Compound & System & Functional & Remark & Isotropic Ge-73 hyperfine coupling of the atom with the most spin (charge state -1) [MHz] \\
\hline
germanium monovacancy near the interface of HfO$_2$ with the (001) face of germanium & 7.5 Å into the Ge from interface 1, the upper (001) face of Ge against HfO2, at a site bonded to 4 Ge & HSE06 & one site in one model; this method missed its lab check & -135.3 \\